Calculated properties

Task: estimate the MACE-MPA-0 (machine-learned potential) result for Ca$_{4}$YScTe$_{6}$ [C2/m].
Answer: heat of formation -1.5 eV/atom

Task: estimate the DFT-HSE06 result for MoVIr$_{2}$ [P4/mmm] (remark: doubtful: it includes the strain energy of another functional's geometry).
Answer: heat of formation -0.5 eV/atom

Q: What does DFT-r2SCAN give for CsZnInF$_{6}$ [P312]?
A: The heat of formation is -2.8 eV/atom.

Q: What does DFT (LDA) give for CaAu$_{4}$ZnIn [I$\bar{4}$m2]?
A: The heat of formation is -0.5 eV/atom.

Q: What does AM05 give for InGa$_{2}$Al$_{3}$Sb$_{6}$ [Pmm2] (remark: doubtful: it includes the strain energy of another functional's geometry)?
A: The heat of formation is -0.1 eV/atom.

Q: What does DFT-r2SCAN give for Ta$_{2}$V$_{3}$Cr [R$\bar{3}$m]?
A: The heat of formation is -0.1 eV/atom.

Task: estimate the PET-OMAD-S+D3(BJ) (machine-learned potential) result for TiSiC$_{2}$ [P6$_{3}$mc].
Answer: heat of formation -0.1 eV/atom

Task: estimate the DFT (LDA) result for Ga$_{2}$AlB$_{2}$N$_{5}$ [Cm].
Answer: heat of formation -1.1 eV/atom

Task: estimate the MS2 result for beta-ZrSi [Cmcm].
Answer: heat of formation -0.9 eV/atom
As measured, ZrSi (FeB type, Pnma) has a formation enthalpy of -37 kcal/mol, or -0.802 eV/atom (298 K).

Q: What does PET-MAD-S 1.6+D3(BJ) (machine-learned potential) give for Ba2Br2FH [P-4m2]?
A: The heat of formation is -2.7 eV/atom.

Task: estimate the rev-vdW-DF2 result for ScPtPd$_{2}$ [P4/mmm].
Answer: heat of formation -1.0 eV/atom

Q: What does DFT-PBEsol give for AlAsSiO [P4/nmm]?
A: The heat of formation is -1.0 eV/atom.

Task: estimate the DFT-PBEsol result for SrCu$_{2}$GeS$_{2}$Se$_{2}$ [C2].
Answer: heat of formation -0.7 eV/atom

Task: estimate the revTPSS result for HfP$_{2}$ [P4/nmm] (remark: doubtful: it includes the strain energy of another functional's geometry).
Answer: heat of formation -1.0 eV/atom

Task: estimate the DFT-PBEsol result for Ti$_{4}$Cd$_{3}$ [P6/mmm].
Answer: heat of formation 0.1 eV/atom

Task: estimate the DFT-r2SCAN result for AuMg$_{4}$ [I4/mmm].
Answer: heat of formation -0.2 eV/atom

Task: estimate the PET-OMat-S (machine-learned potential) result for HfFeCoGa [F$\bar{4}$3m].
Answer: heat of formation -0.4 eV/atom

Q: What does DFT (LDA) give for Cu$_{2}$CdSnSeTe$_{3}$ [Cm]?
A: The heat of formation is -0.2 eV/atom.

Task: estimate the DFT-HSE06 result for InTaO4 [I41md].
Answer: heat of formation -2.4 eV/atom

Task: estimate the DFT (LDA) result for BaTaNbO$_{6}$ [Cm].
Answer: heat of formation -3.2 eV/atom

Q: What does DFT-PBEsol give for Na$_{4}$PdPtSe$_{4}$ [Cm]?
A: The heat of formation is -0.8 eV/atom.

Q: What does DFT-r2SCAN give for Hg$_{8}$Se$_{3}$Te$_{5}$ [P3m1]?
A: The heat of formation is -0.2 eV/atom.

Task: estimate the DFT-r2SCAN result for KGeAs [P6$_{3}$mc].
Answer: heat of formation -0.4 eV/atom

Task: estimate the PET-OMat-S (machine-learned potential) result for HgZn$_{2}$S$_{2}$Te [P3m1].
Answer: heat of formation -0.4 eV/atom

Q: What does r2SCAN+SOC give for BaRh3Ge2 [P6/mmm]?
A: The heat of formation is -0.7 eV/atom.

Q: What does DFT-r2SCAN give for In$_{2}$Al$_{3}$P$_{2}$As$_{3}$ [R3m]?
A: The heat of formation is -0.5 eV/atom.

Q: What does DFT-HSE06 give for Hf$_{2}$ZrC$_{2}$ [R$\bar{3}$m]?
A: The heat of formation is -0.9 eV/atom.

Task: estimate the r2SCAN+D3(BJ) result for Sc$_{2}$TiGaO [P4/mmm] (remark: doubtful: it includes the strain energy of another functional's geometry).
Answer: heat of formation -1.6 eV/atom

Task: estimate the DFT-r2SCAN result for Al$_{3}$PBiSb [P3m1].
Answer: heat of formation -0.2 eV/atom

Q: What does DFT-r2SCAN give for KRuO$_{3}$ [P4/mmm]?
A: The heat of formation is -1.3 eV/atom.

Q: What does DFT (LDA) give for BiSeO [I4/mmm] (remark: doubtful: it includes the strain energy of another functional's geometry)?
A: The heat of formation is -0.9 eV/atom.

Q: What does vdW-DF3-opt1 give for Ba2AuP [R-3m] (remark: doubtful: it includes the strain energy of another functional's geometry)?
A: The heat of formation is -0.9 eV/atom.